- monoclinic Al3InGaP3As2 (Pm, #6): DFT-LDA (remark: doubtful: it includes the strain energy of another functional's geometry) energy of mixing from In4GaP3As2 and Al4GaP3As2 in the R3m structure 5.637 meV/atom